First-principles data

BaSrCrNbO6 (F-43m), collinear AFM, moments changing sign from one (001) plane to the next by DFT (r2SCAN) → max. atomic spin moment m_s 2.746 Bohr magnetons
PbFCl-type NdSF by r2SCAN+SOC → max. atomic spin moment m_s 2.691 Bohr magnetons, magnitude of the largest atomic orbital magnetic moment 0.557 Bohr magnetons